CuGd2S4Tl in #63
functional: DFT (r2SCAN)
Tl-site V_zz: 6.09 ×10²¹ V/m²
Tl-site field-gradient asymmetry parameter: 0.31
Gd-site V_zz: 1.99 ×10²¹ V/m²
Gd-site field-gradient asymmetry parameter: 0.35
size of the Gd NMR quadrupolar coupling C_Q: 61.1 MHz
max. NQR freq. (Gd): 31.2 MHz